hybrid DFT (HSE06) run on intermetallic WCoNi6 in Fmmm, No. 69 (remark: doubtful) finished: formation energy from the elements = 0.03 eV atom⁻¹
hybrid DFT (HSE06) run on intermetallic Pd4In3Sn2 in C2/m, No. 12 finished: formation energy from the elements = -0.53 eV atom⁻¹
PET-OMat-S (machine-learned potential) run on TaAg2Al2Ge in I4/mmm finished: formation energy from the elements = 0.01 eV atom⁻¹
MACE-MPA-0 (machine-learned potential) run on Zr4AlN5 (zirconium aluminum nitride) in R-3m, No. 166 finished: formation energy from the elements = -1.54 eV atom⁻¹